Computed values

Within r2SCAN, the Ti-Au-Zn compound TiAu2Zn2 (Cmcm) is found to have an absorption of a small sphere in water (400 to 700 nm) of 14 μm²/μm³ and an absorption of a small sphere in water (700 to 1350 nm) of 5.3 μm²/μm³.

Within r2SCAN, the Y-Rh-Zn-Al compound YRh4ZnAl2 (P4/mmm) is found to have an absorption of a small sphere in water (400 to 700 nm) of 15 μm²/μm³ and an absorption of a small sphere in water (700 to 1350 nm) of 5.1 μm²/μm³.

SrCo3B2 (P6/mmm) was studied in r2SCAN, where its colour CIELAB (L*) equals 73, its colour CIELAB (a*) equals -1, its colour CIELAB (b*) equals 2 and its colour CIELAB (C*) equals 2.

CsTlIrF6 (cesium thallium iridium fluoride) (P312) was studied in HSE06, where its sizes of the largest moments within atomic spheres (Ir) equals 0.55 μB.

the Mg-Ru-Zn compound Mg2RuZn6 (C2/m) was studied in r2SCAN, where its mean Bader charge (Mg) equals 1.58 e, its mean Bader charge (Ru) equals -1.70 e and its mean Bader charge (Zn) equals -0.24 e.

LiGaGeO4 (R-3) was studied in r2SCAN, where its electron density of states mass equals 0.43 m_e, its effective density of conduction states at 300 K equals 7.1e+18 per cm³, its distance to the next conduction band equals 1.94 eV, its hole mass equals 9.8 m_e, its hole density of states mass equals 15 m_e and its effective density of valence states at 300 K equals 1.5e+21 per cm³.

the In-Ga-Sn compound InGa2Sn (Cmcm) was studied in r2SCAN, where its states at Fermi level with spin-orbit coupling equals 0.40 per eV per atom.

Within r2SCAN, the Hf-Fe-Al compound HfFe8Al3 (P3m1) is found to have a formation energy of -0.12 eV/atom.